Calculated properties

At the scalar-relativistic ωB97M-V level, a pair of neutral Mg and Mn atoms in vacuum (pair energy minus the sum of the isolated-atom energies, lowest state found) (remark: not checked against measurements) shows an interaction energy at a separation of 1 Å of 62.25 eV, an interaction energy at a separation of 1.1 Å of 40.40 eV, an interaction energy at a separation of 1.2 Å of 26.96 eV, an interaction energy at a separation of 1.3 Å of 18.63 eV, an interaction energy at a separation of 1.4 Å of 13.26 eV and an interaction energy at a separation of 1.5 Å of 9.787 eV.
At the scalar-relativistic ωB97M-V level, a pair of neutral Al and Mn atoms in vacuum (pair energy minus the sum of the isolated-atom energies, lowest state found) (remark: not checked against measurements) shows an interaction energy at a separation of 1 Å of 61.69 eV, an interaction energy at a separation of 1.1 Å of 39.31 eV, an interaction energy at a separation of 1.2 Å of 25.68 eV, an interaction energy at a separation of 1.3 Å of 16.90 eV, an interaction energy at a separation of 1.4 Å of 11.33 eV and an interaction energy at a separation of 1.5 Å of 7.684 eV.